DFT results

cubic ZrCoCu4 (No. 216) | MACE-MPA-0 (machine-learned potential) | lowest optical phonon at the zone centre (negative if imaginary) 80.34 cm⁻¹
triclinic C22H19NOSe (No. 1), at 1 GPa | r2SCAN+D3(BJ) | lowest optical phonon at the zone centre (negative if imaginary) 45.82 cm⁻¹
trigonal Cs3Cl2Br (No. 164) | PBEsol | lowest optical phonon at the zone centre (negative if imaginary) 40.10 cm⁻¹ | mean electronic relative permittivity 2.558 | long-wavelength refractive index (mean over directions) 1.599 | birefringence (extraordinary less ordinary index) 0.000
ZnInSbSe (R3m) | PBEsol | lowest optical phonon at the zone centre (negative if imaginary) 34.17 cm⁻¹
tetragonal CaCoNiSi2 (No. 119) | PET-OMat-S (machine-learned potential) | lowest optical phonon at the zone centre (negative if imaginary) 186.6 cm⁻¹
trigonal KAg3ZnC6N6 (No. 149) | SevenNet-0 (machine-learned potential) | lowest optical phonon at the zone centre (negative if imaginary) 28.93 cm⁻¹
orthorhombic Sr2Y2CuAgO8 (No. 38) | MACE-MPA-0 (machine-learned potential) | lowest optical phonon at the zone centre (negative if imaginary) -174.8 cm⁻¹
rhombohedral Na2HgSnCl6 (No. 146) | PBEsol | lowest optical phonon at the zone centre (negative if imaginary) 52.11 cm⁻¹
monoclinic Sr5CaO6 (No. 12) | rigid-ion Morse (force field) | lowest optical phonon at the zone centre (negative if imaginary) 118.1 cm⁻¹
In5AlN3As3 (P3m1) | SevenNet-0 (machine-learned potential) | lowest optical phonon at the zone centre (negative if imaginary) 13.50 cm⁻¹
TiCoCuNi (F-43m) | EAM (force field) | lowest optical phonon at the zone centre (negative if imaginary) 191.9 cm⁻¹
tetragonal SbB4N5 (No. 82) | SevenNet-l3i5 (machine-learned potential) | lowest optical phonon at the zone centre (negative if imaginary) 234.2 cm⁻¹
rhombohedral Hf6NO (No. 148) | SevenNet-0 (machine-learned potential) | lowest optical phonon at the zone centre (negative if imaginary) 65.65 cm⁻¹
monoclinic Ca2HgC3N6 (No. 12) | PET-OMAD-S (machine-learned potential) | lowest optical phonon at the zone centre (negative if imaginary) -52.10 cm⁻¹
rhombohedral LaNi2TaO6 (No. 146) | CHGNet 0.3.0 (machine-learned potential) | lowest optical phonon at the zone centre (negative if imaginary) 88.74 cm⁻¹
Ag2ZnSnSeTe3 (Cm) | MACE-MPA-0 (machine-learned potential) | lowest optical phonon at the zone centre (negative if imaginary) 35.52 cm⁻¹
tetragonal BaSrCu2S2F2 (No. 99) | SevenNet-0 (machine-learned potential) | lowest optical phonon at the zone centre (negative if imaginary) 29.61 cm⁻¹
orthorhombic KTlCdZrS4 (No. 23) | PET-OMat-S+D3(BJ) (machine-learned potential) | lowest optical phonon at the zone centre (negative if imaginary) 30.33 cm⁻¹
rhombohedral Zn2SbNi3O8 (No. 166) | PBEsol (remark: not the ground state) | lowest optical phonon at the zone centre (negative if imaginary) 142.4 cm⁻¹
tetragonal WCo2Zn (No. 123) | PBEsol | lowest optical phonon at the zone centre (negative if imaginary) 138.8 cm⁻¹
TaW6Nb (P4/mmm) | HSE06 | lowest optical phonon at the zone centre (negative if imaginary) 130.7 cm⁻¹
triclinic C14H22Cl2Cu2N4O2 (No. 2) | rVV10 | lowest optical phonon at the zone centre (negative if imaginary) 41.64 cm⁻¹
BaMoSe3 (Pm-3m) | PBEsol | lowest optical phonon at the zone centre (negative if imaginary) -57.78 cm⁻¹
tetragonal Sn3Pb5O8 (No. 107) | SevenNet-l3i5 (machine-learned potential) | lowest optical phonon at the zone centre (negative if imaginary) 45.36 cm⁻¹